Formula  Symmetry  Theory  Result
AuCrSeS  R3m, No. 160  r²SCAN+rVV10  ρ_calc 7.31 g/cm³; signed distance to the hull of all other phases (positive above) 14 meV per atom; E_coh per atom 3.96 eV atom⁻¹
ZrSnTe  P4/nmm  rev-vdW-DF2  formation energy -0.73 eV atom⁻¹